{"formula": "bixbyite In2O3", "sg": "Ia-3", "case": "Ga on In's site next to Mo on In's site, in its lowest form at each charge", "xc": "HSE", "remark": "not checked against measurements", "relaxation volume ΔV_rel of the +2 charge state, Fermi energy at the valence band edge [Å^3]": -10.4, "relaxation volume for q = +2, E_F at the CBM [Å^3]": 1.5}